DFT results

With rev-vdW-DF2, we obtain for Ta(N(CH3)2)4(NH3) adsorbed on N-terminated ε-TaN(10-11) (remark: some starts fell apart, so it may be short-lived) a maximum C–N bond distance in the adsorbate of 1.49 Å and an internal C-H bond length of the adsorbate of 1.16 Å.